Relaxed structures from a DFT study of B on Al's site next to a vacancy of N in AlN (P63mc)

They can include metastable forms, forms that only their symmetry keeps from distorting, and reference structures, such as a clean host or a free molecule. Many lattices were held, and may come from another functional. Learned potentials proposed many of the starting structures, and made any amorphous part.

A supercell with the defect (35 Al, 1 B and 35 N atoms, charge +3), relaxed in r2SCAN:
71
Lattice="-7.7678 -2.6908 -4.9789 7.7678 2.6908 -4.9789 4.6607 -8.0725 4.9789" pbc="T T T"
N 1.555 -0.917 -8.092
N -1.55 -0.855 -8.042
Al -0.008 -1.797 -7.488
N -1.588 -4.551 -5.572
N 1.554 -4.458 -5.566
N 4.676 -4.496 -5.627
N -3.052 -1.759 -5.566
N -0.014 -1.804 -5.584
N 3.123 -1.796 -5.576
N 4.68 0.899 -5.573
Al 4.616 -6.251 -5.039
Al 1.578 -6.23 -4.983
Al -3.088 -3.582 -4.972
Al -0.05 -3.649 -4.988
Al 3.145 -3.627 -4.985
Al 4.679 -0.9 -4.965
Al 6.268 1.817 -4.978
Al -1.504 -0.841 -4.95
Al 1.55 -1.292 -4.848
Al 6.217 -7.178 -3.073
N -4.672 -6.268 -3.085
N -1.547 -6.279 -3.08
N 1.575 -6.281 -3.075
N 4.652 -6.275 -3.135
N 7.786 -6.271 -3.107
N -3.106 -3.581 -3.076
N -0.005 -3.585 -3.096
N 3.125 -3.596 -3.076
N 6.184 -3.619 -3.058
N -1.553 -0.89 -3.076
N 1.55 -0.89 -3.07
N 4.668 -0.886 -3.077
N 7.752 -0.897 -3.072
Al -3.11 -7.144 -2.539
Al 0.005 -7.13 -2.471
Al 3.142 -7.136 -2.457
Al -4.65 -4.481 -2.507
Al -1.556 -4.484 -2.486
Al 1.549 -4.473 -2.496
Al 4.65 -4.534 -2.458
Al 7.756 -4.478 -2.505
Al -3.102 -1.8 -2.506
Al -0.037 -1.814 -2.475
Al 3.153 -1.806 -2.479
Al 6.207 -1.815 -2.492
Al 9.309 -1.779 -2.488
Al 4.698 0.885 -2.467
N -1.556 -9.862 -0.568
N 0.033 -7.156 -0.591
N -1.56 -4.495 -0.586
N 1.541 -4.466 -0.6
N 7.767 -4.476 -0.598
N 10.87 -4.474 -0.639
N 0 -1.807 -0.596
N 3.14 -1.814 -0.599
N 3.285 -7.014 -0.491
N 4.612 -4.723 -0.492
Al 0.063 -8.936 -0.063
Al 1.568 -0.961 -0.07
Al -1.555 -6.285 0.004
Al 1.545 -6.225 0.016
Al 6.185 -3.651 0.026
Al -0.016 -3.601 0.008
Al 3.074 -3.594 0.012
Al 8.094 -6.09 0.134
B 4.241 -6.036 0.185
N 4.611 -6.25 1.66
N 1.534 -6.264 1.899
N 7.759 -6.276 1.914
Al 3.072 -7.176 2.444
Al 6.178 -7.154 2.431

A supercell with the defect (35 Al, 1 B and 35 N atoms, charge +3), relaxed in HSE06:
71
Lattice="-7.7678 -2.6908 -4.9789 7.7678 2.6908 -4.9789 4.6607 -8.0725 4.9789" pbc="T T T"
N 1.555 -0.916 -8.092
N -1.55 -0.854 -8.042
Al -0.008 -1.798 -7.489
N -1.59 -4.553 -5.572
N 1.554 -4.456 -5.565
N 4.677 -4.498 -5.629
N -3.051 -1.758 -5.565
N -0.015 -1.804 -5.584
N 3.123 -1.796 -5.576
N 4.681 0.899 -5.572
Al 4.615 -6.251 -5.04
Al 1.578 -6.228 -4.985
Al -0.052 -3.651 -4.99
Al -3.088 -3.582 -4.972
Al 3.148 -3.628 -4.987
Al 4.679 -0.899 -4.965
Al 6.27 1.818 -4.978
Al -1.503 -0.84 -4.949
Al 1.55 -1.305 -4.844
Al 6.217 -7.178 -3.074
N -4.672 -6.268 -3.085
N -1.547 -6.28 -3.08
N 1.575 -6.281 -3.076
N 4.653 -6.276 -3.135
N 7.785 -6.271 -3.107
N -3.106 -3.581 -3.076
N -0.005 -3.584 -3.097
N 3.126 -3.595 -3.077
N 6.183 -3.62 -3.057
N -1.552 -0.889 -3.075
N 1.55 -0.891 -3.07
N 4.668 -0.885 -3.077
N 7.751 -0.897 -3.072
Al -3.111 -7.145 -2.542
Al 0.005 -7.129 -2.47
Al 3.142 -7.135 -2.456
Al -4.65 -4.481 -2.508
Al -1.557 -4.485 -2.486
Al 1.549 -4.472 -2.497
Al 4.649 -4.535 -2.457
Al 7.756 -4.478 -2.506
Al -3.101 -1.799 -2.507
Al -0.037 -1.815 -2.474
Al 3.154 -1.806 -2.478
Al 6.206 -1.816 -2.493
Al 9.309 -1.778 -2.489
Al 4.699 0.886 -2.466
N -1.556 -9.862 -0.57
N 0.033 -7.156 -0.591
N -1.561 -4.496 -0.585
N 1.541 -4.465 -0.601
N 7.768 -4.476 -0.598
N 10.869 -4.473 -0.64
N 0 -1.808 -0.595
N 3.141 -1.814 -0.598
N 3.288 -7.011 -0.488
N 4.611 -4.728 -0.49
Al 0.064 -8.935 -0.064
Al 1.568 -0.962 -0.072
Al -1.555 -6.285 0.004
Al 1.545 -6.224 0.016
Al 6.184 -3.653 0.026
Al -0.017 -3.601 0.008
Al 3.073 -3.595 0.012
Al 8.105 -6.084 0.139
B 4.238 -6.035 0.186
N 4.61 -6.249 1.654
N 1.533 -6.263 1.899
N 7.759 -6.276 1.915
Al 3.073 -7.174 2.442
Al 6.178 -7.155 2.431

A supercell with the defect (35 Al, 1 B and 35 N atoms, charge +3), relaxed in PBEsol:
71
Lattice="-7.7678 -2.6908 -4.9789 7.7678 2.6908 -4.9789 4.6607 -8.0725 4.9789" pbc="T T T"
N 1.555 -0.92 -8.088
N -1.553 -0.854 -8.041
Al -0.011 -1.799 -7.492
N -1.59 -4.552 -5.574
N 1.554 -4.456 -5.566
N 4.678 -4.498 -5.628
N -3.052 -1.757 -5.564
N -0.019 -1.803 -5.588
N 3.127 -1.796 -5.578
N 4.681 0.896 -5.574
Al 4.617 -6.253 -5.034
Al 1.576 -6.231 -4.985
Al -3.087 -3.579 -4.973
Al -0.051 -3.647 -4.992
Al 3.147 -3.627 -4.987
Al 4.682 -0.901 -4.966
Al -1.506 -0.837 -4.952
Al 6.265 1.819 -4.977
Al 1.55 -1.285 -4.852
N -4.67 -6.27 -3.086
N -1.546 -6.279 -3.08
N 1.575 -6.282 -3.075
N 4.651 -6.275 -3.129
N 7.787 -6.271 -3.102
N -3.104 -3.582 -3.077
N -0.005 -3.584 -3.098
N 3.126 -3.594 -3.076
N 6.183 -3.619 -3.058
N -1.552 -0.889 -3.075
N 1.549 -0.888 -3.067
N 4.668 -0.884 -3.078
N 7.752 -0.898 -3.073
Al 6.217 -7.179 -3.045
Al -3.108 -7.148 -2.541
Al 0.005 -7.132 -2.473
Al 3.139 -7.136 -2.453
Al -4.647 -4.483 -2.509
Al -1.555 -4.485 -2.488
Al 1.549 -4.473 -2.5
Al 4.649 -4.532 -2.455
Al 7.757 -4.476 -2.507
Al -3.099 -1.799 -2.507
Al -0.036 -1.814 -2.475
Al 3.152 -1.804 -2.48
Al 6.206 -1.815 -2.495
Al 9.311 -1.778 -2.49
Al 4.695 0.887 -2.468
N -1.558 -9.862 -0.571
N 0.034 -7.157 -0.589
N -1.558 -4.498 -0.587
N 1.544 -4.466 -0.603
N 7.765 -4.474 -0.601
N 10.869 -4.473 -0.639
N -0.001 -1.808 -0.593
N 3.142 -1.813 -0.597
N 3.293 -7.013 -0.49
N 4.616 -4.73 -0.491
Al 0.058 -8.939 -0.062
Al 1.568 -0.959 -0.069
Al -1.554 -6.287 0.004
Al 1.55 -6.227 0.013
Al 6.182 -3.651 0.023
Al -0.014 -3.602 0.007
Al 3.078 -3.596 0.008
Al 8.084 -6.095 0.13
B 4.244 -6.038 0.185
N 4.614 -6.251 1.653
N 1.536 -6.264 1.898
N 7.755 -6.277 1.918
Al 3.076 -7.174 2.443
Al 6.172 -7.152 2.436

A supercell with the defect (35 Al, 1 B and 35 N atoms, charge +3), relaxed in RPBE:
71
Lattice="-7.7678 -2.6908 -4.9789 7.7678 2.6908 -4.9789 4.6607 -8.0725 4.9789" pbc="T T T"
N 1.555 -0.918 -8.081
N -1.554 -0.854 -8.042
Al -0.012 -1.798 -7.492
N -1.589 -4.551 -5.573
N 1.554 -4.457 -5.566
N 4.678 -4.498 -5.627
N -3.053 -1.757 -5.564
N -0.019 -1.799 -5.589
N 3.126 -1.791 -5.58
N 4.677 0.894 -5.575
Al 4.618 -6.253 -5.032
Al 1.575 -6.233 -4.985
Al -3.088 -3.579 -4.975
Al -0.05 -3.644 -4.992
Al 3.146 -3.625 -4.987
Al 4.681 -0.901 -4.966
Al -1.506 -0.837 -4.952
Al 6.263 1.818 -4.978
Al 1.549 -1.278 -4.856
N -4.669 -6.27 -3.086
N -1.546 -6.28 -3.08
N 1.575 -6.283 -3.075
N 4.652 -6.275 -3.125
N 7.785 -6.272 -3.095
N -3.104 -3.582 -3.078
N -0.004 -3.583 -3.098
N 3.127 -3.594 -3.076
N 6.183 -3.618 -3.059
N -1.552 -0.889 -3.075
N 1.549 -0.885 -3.071
N 4.667 -0.884 -3.078
N 7.752 -0.898 -3.073
Al 6.216 -7.179 -3.033
Al -3.108 -7.15 -2.541
Al 0.005 -7.133 -2.473
Al 3.139 -7.137 -2.454
Al -4.646 -4.483 -2.51
Al -1.554 -4.485 -2.488
Al 1.549 -4.473 -2.501
Al 4.65 -4.531 -2.455
Al 7.757 -4.475 -2.507
Al -3.099 -1.801 -2.507
Al -0.034 -1.813 -2.476
Al 3.15 -1.803 -2.481
Al 6.206 -1.814 -2.495
Al 9.311 -1.779 -2.491
Al 4.692 0.888 -2.469
N -1.558 -9.862 -0.575
N 0.035 -7.159 -0.589
N -1.558 -4.497 -0.587
N 1.545 -4.467 -0.604
N 7.762 -4.476 -0.602
N 10.87 -4.473 -0.639
N -0.001 -1.807 -0.593
N 3.14 -1.813 -0.597
N 3.297 -7.018 -0.493
N 4.622 -4.731 -0.494
Al 0.056 -8.941 -0.058
Al 1.567 -0.956 -0.066
Al -1.553 -6.286 0.003
Al 1.552 -6.228 0.012
Al 6.183 -3.65 0.024
Al -0.013 -3.602 0.006
Al 3.08 -3.597 0.008
Al 8.078 -6.099 0.126
B 4.248 -6.04 0.183
N 4.619 -6.254 1.653
N 1.537 -6.264 1.898
N 7.752 -6.279 1.914
Al 3.078 -7.174 2.443
Al 6.172 -7.152 2.436
